Simulation summary

solid Rh(C6H8)(C5H4Me) (C6H8 has SMILES C1=CCCC=C1), molecular crystal, space group P21/c, 4 formula units per primitive cell, hypothetical packing copied from the Ir analogue
functional: PBE0-D4//rev-vdW-DF2
remark: the same calculation in rev-vdW-DF2 missed its lab check on differences between like compounds; melting and decomposition are ignored; this method overstates metal-organics' vapor pressures, on average over tenfold
log10 of the vapor pressure in Pa (25 °C): 1.4
log10 of the vapor pressure in Pa (75 °C): 3.6
log10 of the vapor pressure in Pa (125 °C): 5.2
sublimation temperature at a vapor pressure of 1 Torr: 312 K

solid-state BeCl2, framework structure, space group I41/acd, 16 formula units per primitive cell
functional: r2SCAN-D4//rev-vdW-DF2
remark: the same calculation in rev-vdW-DF2 missed its lab check on differences between like compounds; melting and decomposition are ignored
log10 of the vapor pressure in Pa (25 °C): -8.5
log10 of the vapor pressure in Pa (250 °C): 1.3
log10 of the vapor pressure in Pa (300 °C): 2.5
log10 of the vapor pressure in Pa (350 °C): 3.5
sublimation temperature at a vapor pressure of 1 Torr: 555 K